{"compound": "Sc₃RhAl₃Sn₂", "system": "(101̄0)-oriented film, film thickness ~12 Å, plane indexed on the ordered lattice", "method": "DFT-HSE06", "work function Φ [eV]": 3.74}
{"compound": "radium oxide", "space_group": "P6₃/mmc", "system": "(112̄0) facet, film thickness 11.6 Å", "method": "DFT-PBEsol", "calculated electronic band gap [eV]": 1.16}